First-principles data

When Ta2O5 (phase not stated) is measured, the band gap is 3.9 eV. Calculations on ditantalum pentoxide in I4/mmm with r²SCAN yield a calculated band gap of 2.07 eV.
Calculations on Ga5 In1 N6 in Cm with GFN1-xTB (tight binding) yield a volume of 13.6 Å³/atom.
With GGA-PBE, we obtain for Ge1 Pt3 Si3 Zr1 in Pm ((001) plane strained biaxially by -1%) a density of states within about 0.2 eV of the Fermi level of 0.462 states/eV per atom.
With r²SCAN+SOC, we obtain for CaMg2Sb2 in P-3m1 (+1.2% biaxial strain in the (10-10) plane) a calculated smallest direct gap of 1.850 eV.
Calculations on Pb1 S2 Ta1 in P63/mmc with r²SCAN yield a lowest optical phonon at the zone centre (negative if imaginary) of 15.14 cm⁻¹.
In experiments on ZnTe (sphalerite, F-43m), the band gap is 2.2 eV. With GGA-PBE, we obtain for zinc telluride in P63mc a calculated band gap of 1.35 eV.
With GGA-PBEsol, we obtain for GeSi5N8 in I-4 (+3% biaxial strain in the (001) plane, other dimensions held) an energy relative to the unstrained cell of 29.34 meV/atom and a mean in-plane stress, positive in tension of 15.12 GPa.
Calculations on Al3 Cu1 In2 O8 in Cm ((001) plane strained biaxially by -1.5%) with LDA yield a calculated band gap of 0.00 eV.